formula & system & functional & remark & mean length of the stretching bonds [Å] \\
\hline
amorphous SiO$_{2}$ surface with 4.1 OH groups per nm² & band of the O-H stretch of hydrogen-bonded OH bonded to Si (the higher in wavenumber of 2 such; one mode per cell) at the reacting site before the step O-H* + SiMe3(NEt2) → O-SiMe2(NEt2)* + CH4, in-plane cell area of 1.5 nm² & rev-vdW-DF2 & one small patch, and a learned potential made the glass & 0.985 \\